Computed values

[r²SCAN] Ag₂TiMg (#225): interband part of Im ε(ω) at a photon energy of 3 eV = 11, interband part of Im ε(ω) at a photon energy of 5 eV = 11
[r²SCAN+rVV10] As₂Se₂S (#166): Pugh ratio (K/G) = 1.53, longitudinal sound velocity vL = 3.89 km s⁻¹, transverse elastic wave velocity vt = 2.30 km s⁻¹, mean sound velocity vm = 2.54 km s⁻¹, Debye characteristic temperature = 270 K, amorphous limit of the lattice thermal conductivity = 0.60 W m⁻¹ K⁻¹
[r²SCAN] ZnYPO (#129): K0 = 88 GPa
[HSE06] Sn₂Co₂Y₂C (#12): calculated band gap Eg = 0.00 eV
[r²SCAN] Sc4Zn2GaAl (R-3m): ΔEf = -0.51 eV per atom
[r²SCAN] ScCe₂Na₃S₆ (#12): shortest Sc–S distance = 2.64 Å, shortest Ce–S distance = 2.84 Å, shortest Na–S distance = 2.88 Å
[r²SCAN] PtRaPoO₆ (#149): occupation n_5d per Pt atom = 7.5, centroid of the occupied Pt 5d PDOS (E_VBM = 0) = -3.76 eV, occupation n_6p per Po atom = 1.4, centroid of the occupied Po 6p PDOS (E_VBM = 0) = -5.14 eV, occupation n_2p per O atom = 5.0, centroid of the occupied O 2p PDOS (E_VBM = 0) = -2.94 eV
[r²SCAN+rVV10] IrCaCl₆ (#12): effective hole mass 16° away from the [101] direction = 14 m₀, hole effective mass along b = 16 m₀, effective hole mass 8° away from the [10−1] direction = 25 m₀
[r²SCAN] Sn₃Rh₂ (#194), 119Sn Mössbauer spectroscopy: mean IS (vs. CaSnO₃ or SnO₂) = 1.84 mm/s
[r²SCAN with spin–orbit coupling] PaK₃Se₄ (#65): hole-band spin splitting = 0.00 meV, VB spin-splitting coefficient α = 0.00 eV Å, spin splitting ΔCB = 0.00 meV, conduction-band spin-splitting coefficient α = 0.00 eV Å
[r²SCAN] Zn₂AuRu (#123): mean atomic volume = 14.3 Å^3/atom
[r²SCAN] Cs3KTc2O8 (C2/m): net magnetization = 0.14 μB/atom